First-principles data

[GGA-PBE] MgZn2O3 in P3m1, #156, substitutional Cu on the Zn site (site 3 of 4), 25% Cu-doped: lattice constant a = 3.281 Å, mean distance from the doped site to its 4 nearest neighbours = 1.992 Å, change in volume per atom = -0.712 %
[PBE+D3(BJ)] BiSbN2F2 in C2/c, sheet, 2 layers: mean distance to the nearest neighbour = 2.096 Å, height between the outermost atoms = 10.64 Å, mean spacing of the layers = 5.896 Å
[GGA-PBE] ordered W0.5Mo0.5Si2 in P2_1/m, #11, (010) facet, 4.6-Å-thick slab: work function = 4.41 eV
[rev-vdW-DF2] thorium diantimonide (ThSb2) in P4/nmm, #129, (100) facet, 4.4-Å-thick slab (remark: doubtful: it includes the strain energy of another functional's geometry): surface energy = 0.99 J/m2